amorphous phase of In-Ga-Zn-O with 1:3:2 cation stoichiometry, In atom (with a share of the trapped electrons; neighbours O at 2.05, 2.19 and 2.27 Å; nearest metal In at 2.91 Å; 1.8 Å from the defect) at an O vacancy with one H 2.5 Å away (charge -1; as H on metal; the missing O was bonded to 2 In, 1 Ga and 1 Zn; the metals nearest to the vacant site are In at 1.8 Å, In at 1.9 Å, Ga at 2.3 Å, Zn at 2.5 Å and Zn at 3.7 Å)
functional: LAK ΔSCF on r2SCAN geometries
remark: not checked against measurements; a learned potential made the glass; metals trap two of the electrons, and in HSE06 such forms are almost never as stable as charge +1; without the cell's charged background, about 0.2 eV higher per unit of positive charge
In 3d chemical shift in binding energy, referenced to the average of all In sites in the defect-free film: -0.44 eV